Simulation summary

DFT (PBEsol) gives Al2GaN3 (I-4m2) a volumetric mass density of 4.258 g/cm^3, a mean distance to the closest neighbouring atom of 1.903 Å, a unit-cell parameter a of 3.127 Å, a lattice constant c of 13.21 Å and an average distance from the N site to its 4 nearest neighbors of 1.913 Å.

WC gives Nb2CP MAX phase a density of states N(E) averaged over approximately E_F ± 0.2 eV of 0.325 states/eV per atom.

WC gives α-WC (under +3.6% shear between [1-100] and [11-20]) a calculated energy gap of 0.00 eV. In experiments on unstrained WC (P-6m2), the band gap is 0 eV (a metal, no gap).

DFT (PBEsol) gives CoMnSe (F-43m) (with the lattice vectors of MnCoTe) a mean distance to the closest neighbouring atom of 2.498 Å and an average distance from the Se site to its 4 nearest neighbors of 2.498 Å.